Simulation summary

a free-standing (111) film of 3 cation layers cut from monoclinic (P21/c) ZrO2, bare
functional: HSE06 on r²SCAN+rVV10 geometries
remark: not checked against measurements; the k-mesh can miss a band edge
ionization energy averaged over both surfaces: 7.76 eV
E_vac − E_CBM averaged over both faces: 2.45 eV
calculated electronic band gap (counting any surface states): 5.31 eV

vacuum-separated Hf0.5Zr0.5O2 (001) slab containing 8 cation planes and constructed from the tetragonal structure (space group P42/nmc), Miller indices referred to a 3.6 × 3.6 × 5.2 Å cell, alternating Hf and Zr planes, 2 O each replaced by 2 F per surface per 26 Å² cell
functional: HSE06 on r²SCAN+rVV10 geometries
remark: not checked against measurements; the film left that phase as it relaxed, and what it became depends on the search; the k-mesh can miss a band edge
ionization energy averaged over both surfaces: 9.43 eV
E_vac − E_CBM averaged over both faces: 3.58 eV
calculated electronic band gap (counting any surface states): 5.85 eV